DFT results

DFT (PBEsol) gives Sn4Zn2S3Se3 (C2/m) (at 4.5 GPa) a volume of 21.0 Å³ per atom.

DFT (PBEsol) gives trigonal AgH6IrLi2 (P-3m1, no. 164) a bulk modulus of 37 GPa.

DFT (PBEsol) predicts that rhombohedral MgS3Te2Zn4 (R3m, no. 160) (remark: doubtful: the gap is so narrow that the bands may be inverted) has an electron effective mass of 0.13 electron masses.

DFT (r2SCAN) predicts that hexagonal Hg3Ir2Sc3 (P-62m, no. 189) (in the Sc3Ir2Ag3 lattice) has a density of states within about 0.2 eV of the Fermi level of 0.599 states/eV per atom, a shear modulus (Hill average) of 50.79 GPa, a Young's modulus (Hill average) of 136.4 GPa, an elastic constant C11 of 226.6 GPa, an elastic constant C12 of 124.5 GPa and an elastic constant C13 of 110.5 GPa.

DFT (LDA) predicts that orthorhombic AgNa2P (Cmcm, no. 63) has a volume of 20.2 Å³ per atom.

HSE06+D3(BJ) gives C26H26Br2N2O3 (P-1) (remark: doubtful: the cell isn't fully relaxed) a calculated smallest direct gap of 1.773 eV and a hole mass (harmonic mean over directions) of 2.702 m_e.

DFT (PBEsol) gives tetragonal Co4PtTi5 (P4/mmm, no. 123) a density of states within about 0.2 eV of the Fermi level of 1.106 states/eV per atom, a spin polarisation near the Fermi level of 15.23 % and a largest spin moment on one atom of 0.604 μB.

r2SCAN+rVV10 gives tetragonal TiV5W2 (I4/mmm, no. 139) a volume of 14.2 Å³ per atom.

DFT (r2SCAN) gives cubic OTi6Tl2 (Fm-3m, no. 225) (remark: doubtful: the gap is so narrow that the bands may be crossed or inverted) a calculated smallest direct gap of 0.186 eV.

PET-OMAD-S+D3(BJ) (machine-learned potential) predicts that triclinic C8H6I4 (P-1, no. 2) (external pressure of 4.5 GPa) has a lowest optical phonon at the zone centre (negative if imaginary) of 45.69 cm⁻¹.

PET-OMat-S (machine-learned potential) predicts that monoclinic Cl4H2Sn2 (P2_1/c, no. 14) (remark: doubtful: it includes the strain energy of another functional's geometry) has a formation energy of -0.65 eV per atom.

hybrid DFT (HSE06) gives orthorhombic CuO2Sr (Cmcm, no. 63) (+3.38% shear deformation between [001] and [100]) a density of states within about 0.2 eV of the Fermi level of 0.107 states/eV per atom.